Simulation summary

[r²SCAN] TaNi6In [P4/mmm, tetragonal]: interband part of Im ε(ω) at a photon energy of 0.5 eV = 9.0, interband part of Im ε(ω) at a photon energy of 0.75 eV = 35, interband part of Im ε(ω) at a photon energy of 1 eV = 79, interband part of Im ε(ω) at a photon energy of 1.25 eV = 59, interband part of Im ε(ω) at a photon energy of 1.5 eV = 58, interband part of Im ε(ω) at a photon energy of 2 eV = 28
[r²SCAN with spin–orbit coupling] YMnC2 [P63/mmc, hexagonal]: magnetic anisotropy constant K = -0.97 MJ/m³, magnetocrystalline anisotropy energy = -0.30 meV per magnetic atom
[r²SCAN] Ta3Be2 [P4/mbm, tetragonal] (remark: metallic, and in good metals electrons carry most of the heat): longitudinal wave speed cL = 5.13 km s⁻¹, transverse elastic wave velocity vt = 2.94 km s⁻¹, average acoustic velocity = 3.27 km s⁻¹, Debye temperature TD = 403 K, minimal lattice thermal conductivity (k_min) = 1.1 W/m-K
[r²SCAN] Cs(BF4)2 [C2/m, monoclinic]: net magnetic moment μ = 0.09 μB per atom
[r²SCAN] YMg14Hf [Amm2, orthorhombic]: heat of formation = 0.05 eV per atom
[r²SCAN+rVV10] Cs3NaNp2S6 [C2/m, monoclinic]: average Bader charge of Cs = 0.79 e, average Bader charge of Na = 0.87 e, average Bader charge of Np = 2.06 e, average Bader charge of S = -1.22 e
[r²SCAN] Sc2Ti4Al3C3 [C2/c, monoclinic]: modulus of rigidity = 100 GPa, tensile modulus = 238 GPa, negative ratio of transverse to axial strain = 0.19, ρ = 3.74 g cm⁻³, hydrostatic bulk modulus = 127 GPa, universal elastic anisotropy index = 0.09
[r²SCAN+rVV10] Rb3Sc3USe8 [R-3m]: μ_U = 1.95 μB